Q: What does HSE06 ΔSCF on r2SCAN geometries give for antisite Cd on the Te sublattice in cadmium telluride (charge +2, atom: Cd with 4 Cd at 3.32 to 3.44 Å, part of the defect) (remark: such values missed their lab check, which had only other elements)?
A: The Cd 3d core-level shift relative to the perfect crystal is 1.35 eV.

Task: estimate the r2SCAN ΔSCF result for a defect pair of a Cd-on-Ga substitution and a N monovacancy in gallium nitride (charge +2, atom: Cd with 3 N at 2.14 Å, part of the defect) (remark: such values missed their lab check, which had only other elements).
Answer: Cd 3d core-level shift with respect to Cd_Ga in the -1 charge state 2.05 eV, Cd 3d BE shift due to initial-state effects, relative to the Cd-on-Ga defect at q = -1 2.14 eV and final-state relaxation contribution to the Cd 3d BE shift (reference: Cd on the Ga sublattice at charge -1) -0.09 eV

Q: What does PBEsol ΔSCF on r2SCAN geometries give for a defect pair of a Cd-on-In substitution and a P monovacancy in indium phosphide (charge 0, atom: Cd with 3 P at 2.49 Å, part of the defect) (remark: such values missed their lab check, which had only other elements; one k-point can split like atoms by about 0.3 eV)?
A: The Cd 3d core-level shift with respect to Cd_In in the -1 charge state is 0.70 eV.